Computed values

formula	symmetry	case	functional	electron affinity χ [eV]
Rb2S3	Cmc21	(010) surface, ending in Rb over Rb and 2 S, from the bulk band edges	r2SCAN+rVV10	1.46
AgCuInGaTe4(101) slab	I-4	Te-terminated, with In beneath, from the bulk band edges	HSE06	4.18
SrGa2Te4(011) slab	Cccm	terminated by 2 Te, with SrGa2 beneath, from the bulk band edges	HSE06	4.70
CsMnI3(11-20) slab	P63/mmc	terminated by half a layer of CsMnI, with 2 I beneath, from the bulk band edges	HSE06	2.01